First-principles data

formula	space group	system	functional	remark	result
CoCp adsorbed on Co(0001)	-	-	rev-vdW-DF2	-	d_min(Co_ads-Co_surf) 2.26 Å; internal Co-C bond length of the adsorbate 2.11 Å; C–C bond length in the adsorbate 1.43 Å
Ta₂N	P3̄1m, trigonal	vacancy-mediated migration of Ru, on Ta's site, paired with a vacancy of Ta	RPBE on r2SCAN geometries	not checked against measurements; activation energies built on it missed their lab check	barrier to migration parallel to the (001) plane 3.26 eV; upper bound on the migration barrier for three-dimensional diffusion 3.42 eV; highest saddle-point energy for solute jumps, relative to the most stable solute–vacancy pair 2.68 eV
gaseous SnCl4(NHMe2)	-	-	PBE0-D3(BJ)	-	total dipole moment 6.62 D; HOMO eigenvalue -8.56 eV; calculated HOMO-LUMO energy gap 5.98 eV; ZPE correction to the electronic energy 265.9 kJ mol⁻¹; S° at T = 298 K 473 J/(mol K); harmonic wavenumber of the most intense infrared absorption 364 cm-1
gas-phase reaction YCp2(nPr) → YCp2 + nPr	-	-	a collision-limit estimate on PBE0-D3(BJ)	not checked against measurements	log10 of the upper limit to the high-pressure-limit rate constant (s⁻¹) at 200 °C -9.6; log10 of the upper limit to the high-pressure-limit rate constant (s⁻¹) at 300 °C -4.4; log10 of the upper limit to the high-pressure-limit rate constant (s⁻¹) at 400 °C -0.7
MoGe2	Pnma	r2SCAN structure, axes b < a < c	r2SCAN + spin-orbit coupling	-	⟨v_F⟩ 3.31 ×10⁵ m/s
reduced-density amorphous InGaZnO₄ (ρ = 4.75 g cm⁻³)	-	O atom (bonded to 2 In and 2 Zn; 3.25 Å from the defect) at interstitial H (charge +1; as a hydroxyl; nearest metals Zn at 2.5 Å, In at 2.6 Å, Zn at 2.6 Å, In at 2.8 Å and In at 3.0 Å)	r²SCAN	not checked against measurements; a learned potential made the glass; without the cell's charged background, about 0.2 eV higher per unit of positive charge; with the core hole its sign may differ	initial-state ΔBE(O 1s) vs. the O mean in the defect-free film 0.74 eV; defect-induced initial-state shift in the O 1s binding energy of the same atom 0.21 eV
polar o-Hf₀.₅Zr₀.₅O₂ with 9.38% of the cations replaced by Zn and 4.69% of the O sites left vacant as compensation	-	stress-free, one quasi-random Zr15Hf14Zn3O61 cell, single domain, axis 1 the long one and 3 along the polarization as counted from fluorite	r²SCAN	not checked against measurements; linear only in small strains	elastic constant C44 67 GPa; elastic constant C55 66 GPa; elastic constant C66 81 GPa
the intermediate in the aqueous oxidation of the Si-C bond of Si(OSiH3)3-CH3 (a cluster model of a low-k organosilicate) by HO2⁻	-	3 further explicit waters, etchant at 1 mol/L, multistep oxidation; at this point: adduct	B3LYP-D4/C-PCM	-	Si–C distance to the leaving group 1.878 Å
bare C54-TiSi2(001)	-	tricarbonyl(trimethylenemethane)ruthenium adsorbed on a full inhibitor layer of 3-hexyne (bound by hexyne → C6H9* + H*; 2.6 per nm²), 1.57 nm² cell	transition-state theory on optB88-vdW//r2SCAN+rVV10	not checked against measurements; the slab has a lower form; with estimated vibrations	log10 of the molecular desorption rate constant in s⁻¹ at 150 °C 11.2; log10 of the molecular desorption rate constant in s⁻¹ at 250 °C 12.5
RuAl	Pm3̄m, cubic	Ni_Al at the (112) APB, with a shift of 1/2[11-1], after sliding sideways from the ideal structure	RPBE on r2SCAN geometries	not checked against measurements	segregation energy at the site closest to the fault plane (negative = bound) -0.686 eV
O interstitial at the asymmetric 22° (10 9̄ 1̄ 7)/(5 1̄1 6 7) grain boundary in hcp Ru	-	site ranked 3 of 136 from the most stable by a learned potential, 0.84 solute atoms per nm²	r²SCAN	not checked against measurements; the solute changed the boundary's structure	segregation energy relative to the most stable bulk Ru site (negative = bound) -2.38 eV
PtAl	P213	interstitial Pt, in an open site, not as a dumbbell, lowest such form found	r2SCAN + dilute-defect thermodynamics	not checked against measurements	E_f^eff (300 °C, stoichiometric) 4.14 eV; apparent defect formation energy at 300 °C, 0.2 at.% excess Al 5.35 eV; apparent defect formation energy at 300 °C, 0.2 at.% excess Pt 3.36 eV
supported Mg_2 cluster on a single layer of WSe₂	-	unreacted with the surface	rev-vdW-DF2	the same calculation in r2SCAN+rVV10 missed its lab check; the heaped form may be barely stable, or a saddle	energy of the heaped or upright form less the flat-lying form 0.29 eV
the transition state of the gas-phase reaction MoOF4 + SiH3NHSiH3 → MoO(N(SiH3)2)F3 + HF	-	singlet path; second reactant: a molecular model of an imide bridge; surface modeled: silicon nitride	ωB97X-V	-	r_Mo–F (breaking bond) 2.26 Å; MBO of the breaking Mo–F bond 0.40; r_H–N (breaking bond) 1.32 Å; MBO of the breaking H–N bond 0.36; length of the developing molybdenum–nitrogen bond 2.11 Å; Mayer's bond order for the nascent molybdenum-nitrogen bond 0.73
thermal ALD of Rh on Rh(111) using Rh(EtCp)(COD) followed by H₂O	-	doses: 10 Pa for 2 s then 100 Pa for 10 s, with 5 s purges, cod: 1,5-cyclooctadiene	a mean-field microkinetic model on RPBE//rev-vdW-DF2 (worse than guessing on published processes)	this model missed its lab check; the model has no sink for the precursor's carbon, so any that stays limits growth; no growth of Rh; that may be false, as this functional puts deposition too far uphill	net number of Rh atoms deposited per unit area per cycle at 100 °C 0.00 atoms/nm²; net number of Rh atoms deposited per unit area per cycle at 200 °C 0.00 atoms/nm²; net number of Rh atoms deposited per unit area per cycle at 300 °C 0.00 atoms/nm²; net number of Rh atoms deposited per unit area per cycle at 400 °C 0.00 atoms/nm²
IrAl	Pm-3m	free-standing 1.06 nm thick (110) film, 5 atomic layers	r²SCAN	this method missed its lab check on elements' work functions	workfunction ϕ 5.11 eV